Calculated properties

When Cs2Se (cesium selenide) (space group P63/mmc) (at 0.5 GPa) is calculated with GLLB-SC, the electron effective mass is 0.30 m_0.